We ran optB86b-vdW on r2SCAN geometries on palladium diffusion by exchange with a vacancy in AlIr [Pm-3m] (substitutional on the Al site, paired with V_Al) (remark: not checked against measurements; activation energies built on it missed their lab check) and found that its E_m (3D) is 3.04 eV and its highest transition-state energy among the impurity hops, referenced to the ground-state impurity–vacancy complex is 3.10 eV.
We ran HSE06 on Li on Ga's site next to Mn on Ga's site in wurtzite GaN [P63mc] (charge 0, spin 1, about Cs symmetry, nucleus: Li with 4 N at 1.98 to 2.27 Å, part of the defect, 3.24 Å from the atom with the most spin) and found that its isotropic HFCC of ⁷Li is 0.82 MHz, its anisotropic ⁷Li hyperfine constant b (A∥ = a + 2b) is 0.90 MHz, its nuclear quadrupole coupling constant of lithium-7 is -0.26 MHz, its η is 0.13 and its atomic spin population (Voronoi partitioning) is 0.003 electrons.
When the band of the antisymmetric Si-C stretch of CH3 bonded to Si (mixed with the Al-O stretch of OH bonded to two Al; rock of CH3 bonded to Si; 2 modes per cell) at the reacting site before the step O-SiMe3* + ZnEt2 → O-ZnEt* + SiMe3Et (earlier: SiMe3(NMe2) binds at O-H and loses NMe2 as HNMe2) on hydroxylated α-Al2O3(0001), with 15.3 bridging OH per nm² (1.4 nm² cell) is calculated with r2SCAN+rVV10, the avg. bond length (stretching bonds) is 1.881 Å, the bond-projected interatomic force constant in Cartesian coordinates is 13.9 eV/Å² and the relative contribution of the named vibration to the band is 43 %.
We ran rev-vdW-DF2 on bond scission in adsorbed SiBr3CH3 yielding SiBr2CH3* + Br* on the Si/Ti-terminated (131) plane of the C54 polymorph of TiSi2 (Miller indices for a < b < c) (remark: not checked against measurements) and found that its reaction energy for separately adsorbed reactants and products is -2.37 eV.
We ran RPBE//rev-vdW-DF2 on the reaction Ru(Me-amd)2(CO)2* → Ru(CH3NC(CH3)NCH2)(Me-amd)(CO)2* + H* on Ru(10-15) precovered with 11.8 H per nm² (1.69 nm² cell, Me-amd: N,N'-dimethylacetamidinate) (remark: it binds differently on the clean surface) and found that its change in transition-state energy from the clean surface, with both energies relative to the gas is 1.98 eV.
We ran binary-encounter-Bethe (BEB) theory on G0W0 levels//ωB97X-D3(BJ) on gaseous LaCl2(SMe) (name: dichloro(methanethiolato)lanthanum) (remark: not checked against measurements) and found that its total electron ionization (EI) cross-section maximum is 20.0 Å² and its electron energy at the ionization cross section maximum is 64 eV.
We ran optB88-vdW//rev-vdW-DF2 on the reaction Pt(CH3)2(CO)2* → Pt(CH3)2(CO)* + CO* on Si-terminated PtSi(011) (axes b < a < c) precovered with 5.7 Cl per nm² (1.58 nm² cell) (remark: the same calculation in rev-vdW-DF2 missed its lab check on clean surfaces' barriers; the surface itself rearranges) and found that its transition-state energy relative to the adsorbed reactant is 1.20 eV.
When Ge on Zr's site next to a vacancy of O in monoclinic ZrO2 [P21/c] (charge -1, spin 1/2, on the O site with 3 Zr at a mean 2.09 Å, about C1 symmetry, nucleus: O with 3 Zr at 2.07 to 2.13 Å, 2.69 Å from the atom with the most spin) is calculated with HSE06, the isotropic ¹⁷O hyperfine constant A_iso is -26.7 MHz, the ¹⁷O anisotropic HFCC A_aniso (A∥ = A_iso + 2A_aniso) is -3.41 MHz, the ¹⁷O quadrupolar coupling constant C_Q is 0.90 MHz, the η is 0.45, the atomic spin population (Voronoi partitioning) is 0.031 electrons and the l = 0 projected spin population in the atom's PAW sphere is 0.003 electrons.